crystal & symmetry & system & theory & remark & result \\
\hline
CuAgCo & Imm2 & - & EAM (force field) & - & volume 13.7 Å3/atom \\
HfOS & P213 & - & DFT (LDA) & - & calculated energy band gap 2.62 eV \\
SnKO3 & P4mm & sheared by +3.6% between the [100] and [001] axes & PET-MAD-S 1.6 (machine-learned potential) & - & strain energy Es 1.687 meV per atom; stress in shear 0.925 GPa \\
SnPbO2Se & P4/mmm & - & PET-OMat-S (machine-learned potential) & - & volume 18.9 Å3/atom \\
GaAlO3 & P21 & +1.5% uniaxial strain along [100] & PET-MAD-S 1.6 (machine-learned potential) & - & volume 13.9 Å3/atom \\
Zn5CdS5Se & P3m1 & (11-20) plane strained biaxially by -1% & MACE-MPA-0 (machine-learned potential) & - & volume 21.5 Å3/atom \\
K2CdF2I2 & P4/mmm & - & HSE06@PBE & - & calculated energy band gap 3.60 eV \\
TiTaC2 & P4/mmm & +2% uniaxial strain along [100] & DFT (r2SCAN) & - & density of states within about 0.2 eV of the Fermi energy 0.286 states/eV per atom; average Fermi velocity 7.219 10⁵ m/s; strain energy Es 6.794 meV per atom; σ (uniaxial, tension positive) 10.01 GPa \\
GaAu6Sb & Pmm2 & - & PET-OMAD-S (machine-learned potential) & doubtful: it relaxed to a cell whose proportions differ from the given one's by over 8%; without LO-TO splitting & highest Γ-point phonon frequency 147 cm^-1 \\
WHfO5 & I4mm & - & DFT-PBE & - & lattice constant a 5.321 Å; c-axis length 9.697 Å; volumetric mass density 5.351 g/cm3; mean nearest-neighbour distance 1.875 Å \\
MgHgSeTe & R3m & - & DFT-PBE & doubtful & lowest zone-center optical phonon frequency (negative if imaginary) 18.79 cm^-1 \\
As4P3Br3 & - & atomically thin sheet, uniaxially strained by +2.4% along a shortest lattice vector & DFT-PBE & - & strain energy Es 3.300 meV per atom; uniaxial membrane stress (negative in compression) 0.994 N/m \\